Calculations on a single Bi adatom on Ta(100) with r²SCAN+rVV10 yield a shortest distance to an Ta atom at the most stable adsorption site of 2.95 Å, a height above the topmost atom of the clean surface at the most stable adsorption site of 1.76 Å, a Bader charge at the most stable site of -0.87 e and a magnitude of the adatom's Hirshfeld magnetic moment (spin only) at the lowest-energy site of 0.00 μB.